DFT results

Q: What does DFT-r2SCAN give for an O-for-C substitution in CNb2P in P63/mmc (1 in 8)?
A: The substitution energy is -1.14 eV.

Task: estimate the AM05 result for a Pd-for-Cu substitution in C16 Al2Cu (1 in 8) (remark: doubtful: it includes the strain energy of another functional's geometry).
Answer: substitution energy -1.09 eV

Q: What does PET-OMat-S (machine-learned potential) give for a Ga-for-Al substitution (11-fold site) in δ-Al3Ni2 in P-3m1 (1 in 18)?
A: The substitution energy is 0.29 eV.

Q: What does MACE-MPA-0+D3(BJ) (machine-learned potential) give for a Cd-for-In substitution (4-fold site) in AlGaIn2O6 in Cm (1 in 6)?
A: The substitution energy is 1.83 eV.